Computed values

| crystal | case | theory | remark | barrier to migrate 10 Å from its lowest site [eV] |
|---|---|---|---|---|
| interstitially incorporated Al in amorphous MgAl₂O₄ | net charge +3, mean of the cells | DD-PBE0 on r2SCAN geometries | not checked against measurements; a learned potential made the glass; a lower path may be missing | 3.21 |
| interstitially incorporated Ru in amorphous Y₂Si₂O₇ | net charge +2, mean of the cells | r2SCAN+rVV10 on r2SCAN geometries | not checked against measurements; a learned potential made the glass; a lower path may be missing | 2.89 |
| interstitially incorporated La in amorphous Y₂Si₂O₇ | net charge +3, mean of the cells | r2SCAN meta-GGA | not checked against measurements; a learned potential made the glass; a lower path may be missing | 4.10 |
| interstitially incorporated Ir in amorphous Zn₂SiO₄ | net charge 0, mean of the cells | r2SCAN+rVV10 on r2SCAN geometries | not checked against measurements; a learned potential made the glass; charge or spin leaves the guest in some cells | 2.49 |
| an extra Co atom in silicon-rich hydrogenated amorphous silicon nitride (SiN:H) with 13% H | charge 0, mean over cells | PBEsol on r2SCAN geometries | not checked against measurements; the glass is a bond-switching model; charge or spin leaves the guest in some cells; an electronic state is unsure; a lower path may be missing | 2.68 |
| interstitially incorporated Mo in amorphous GeSe₂ | net charge 0, mean of the cells | PBEsol on r2SCAN geometries | not checked against measurements; a learned potential made the glass; the guest binds to a flaw of the glass in some cells; a lower path may be missing | 2.33 |
| an extra Ga atom in amorphous HfO2 | charge +3, mean over cells | r2SCAN+rVV10 on r2SCAN geometries | not checked against measurements; a learned potential made the glass; may be too low, as a lower state was found; a lower path may be missing; a saddle is unconfirmed | 3.74 |
| interstitially incorporated Ga in amorphous Ga₂O₃ | net charge +3, mean of the cells | r2SCAN meta-GGA | not checked against measurements; a learned potential made the glass; a lower path may be missing | 3.20 |
| interstitially incorporated K in amorphous Sc₂O₃ | net charge +1, mean of the cells | HSE06 on r2SCAN geometries | not checked against measurements; a learned potential made the glass; a lower path may be missing | 3.56 |
| H-free amorphous silicon oxycarbide (9% C) with one extra Co atom | net charge 0, mean of the cells | r2SCAN+rVV10 on r2SCAN geometries | not checked against measurements; the glass is a bond-switching model; an electronic state is unsure | 2.11 |
| extra Co atom in borophosphosilicate glass with 3 B and 2 P per 14 Si | net charge +1, mean of the cells | r2SCAN meta-GGA | not checked against measurements; the glass is a bond-switching model | 1.72 |
| interstitial Nb in a-SiN:H with 20 at.% H | net charge 0, mean of the cells | r2SCAN meta-GGA | not checked against measurements; the glass is a bond-switching model; a lower path may be missing; charge or spin leaves the guest in some cells | 3.83 |